Calculated properties

We ran GGA-PBEsol on a tin dopant on a gallium site in Pt2Ga2Al in P-3m1, no. 164 (1 out of 18) and found that its substitution energy is 0.59 eV.

When a neutral aluminum-on-phosphorus antisite defect (site 2 of 4) in Ga5AlP6 in Pmm2, no. 25 (24-atom cell, chemical potentials of the pure elements) is calculated with optB86b-vdW (remark: doubtful: it includes the strain energy of another functional's geometry), the formation energy is 2.85 eV.

When the Hf2RuSi2 (100) surface in P4/mbm, no. 127 (12.5-Å-thick slab) is calculated with TM, the density of states within about 0.2 eV of the Fermi level is 0.565 states/eV per atom.

When the KGeF2Cl (010) surface in P21/m, no. 11 (8.8-Å-thick slab) is calculated with HISS, the computed smallest direct gap is 5.234 eV.

We ran HISS on a 2D sheet of plumbous oxide (PbO) in P63mc, no. 186 (4L) (remark: doubtful) and found that its electron affinity is 2.13 eV.

We ran r²SCAN on a cobalt dopant on a magnesium site in akimotoite (magnesium metasilicate) in R-3, no. 148 (1 out of 8) and found that its computed widest gap near the Fermi level is 1.930 eV and its computed gap between filled and empty levels is 1.930 eV. In experiments on undoped MgSiO3 (enstatite, Pbca), the band gap is 8.8 eV (300 K, normal-incidence specular reflectance).

When a (001)-cut slab of HfCrP (~8 Å thick, outermost Hf replaced by Fe) is calculated with PBEsol+DMFT, the largest lasting moment of a d shell in the paramagnet is 2.546 μB and the largest instantaneous moment of a d shell is 3.116 μB.

We ran HISS on ordered Mg0.5Cd0.25Zn0.25O in Cm, no. 8 and found that its computed smallest direct gap is 3.629 eV.

When a (110)-cut slab of PtCuAl (~8 Å thick, outermost Cu replaced by Ni) is calculated with HISS, the work function is 4.55 eV.

We ran TM on a (11-20)-oriented surface of lutetium oxyselenide (Lu2O2Se) in P-3m1, no. 164 (5.6-Å-thick slab) and found that its electron affinity is 2.75 eV.

We ran PBEsol+DMFT on Ti4MoC4 in I4/m and found that its largest lasting moment of a d shell in the paramagnet is 0.154 μB, its largest instantaneous moment of a d shell is 1.746 μB and its mass enhancement of the quasiparticles is 1.106.

When In3GaAl2P6 in Pm is calculated with r²SCAN, the lattice constant a is 5.681 Å, the lattice constant b is 4.010 Å and the lattice constant c is 12.05 Å.

When NbMnPt14 in P4/mmm is calculated with GGA-PBEsol, the lattice constant a is 5.527 Å and the lattice constant c is 7.852 Å.

When ordered SnGe1.5Si0.5C in Pm, no. 6 is calculated with r²SCAN, the formation energy is 0.60 eV per atom.

When neutral hydrogen in an interstitial position in AgCuO2 in P63/mmc, no. 194 (simulation box of 32 atoms) is calculated with vdW-DF-cx, the density of states within about 0.4 eV of the Fermi level is 0.781 states/eV per atom, the spin polarisation near the Fermi level is 0.25 %, the net spin moment of the cell is 0.410 μB and the largest spin moment on one atom is 0.034 μB.

When a nitrogen dopant on a sulfur site in Cu2GeS2Te in Imm2, no. 44 (1 out of 10) is calculated with LDA (remark: doubtful: it includes the strain energy of another functional's geometry), the substitution energy is 1.47 eV.

When the SmCo2Si2 (101) surface in I4/mmm, no. 139 (7.2-Å-thick slab) is calculated with GGA-PBEsol, the mean distance to the nearest neighbour is 2.337 Å, the distance between the film's outermost nuclei is 6.217 Å and the shortest distance between two atoms is 2.141 Å.

When ordered PtSe0.75S0.25 in Pm-3m, no. 221 is calculated with HSE, the computed band gap is 0.00 eV.

We ran GW (G0W0 from r2SCAN) on CsRb2IrO4 in I-4m2, no. 119 and found that its computed gap between filled and empty levels is 2.173 eV.

When a 2D sheet of ZrTeSe4 in P2/m, no. 10 (1L) is calculated with SevenNet-0+D3(BJ) (machine-learned potential), the cleavage energy is 0.33 J/m².

We ran r²SCAN on an iron dopant on a cobalt site in MgCo2P2 in I4/mmm, no. 139 (1 out of 10) and found that its lattice constant a is 3.726 Å, its lattice constant c is 9.029 Å, its mean distance from the doped site to its 4 nearest neighbours is 2.174 Å and its change in volume per atom is 0.099 %.

We ran HSE on AlB2-type HfB2 in P6/mmm and found that its density of states within about 0.2 eV of the Fermi level is 0.088 states/eV per atom.

When a 2D sheet of NbNi2Te2Se in P21/m, no. 11 (1L) is calculated with GGA-PBEsol, the density of states within about 0.2 eV of the Fermi level is 0.521 states/eV per atom.

When Cu3Al5 in C2/m is calculated with AM05 (remark: doubtful: it includes the strain energy of another functional's geometry), the formation energy is -0.11 eV per atom.